sulfur impurity diffusion along the Σ7 [-111](321) STGB of FCC copper by PBEsol (remark: the same calculation in r2SCAN missed its lab check) => energy of substitutional S relative to the lowest-energy S configuration there 0.00 eV, relative energy of the substitutional S–vacancy pair on Cu sites, referenced to the most stable S state there 0.33 eV, energy of interstitial or interstitialcy S above the most favourable S configuration there 0.49 eV